When Y2ScZn in P4mm, No. 99 is calculated with OFR2, the calculated energy band gap is 0.00 eV.

When LiLaS2 in R-3m, No. 166 is calculated with PBEsol+D3 (remark: without LO-TO splitting), the highest optical phonon frequency at Γ is 304 cm-1.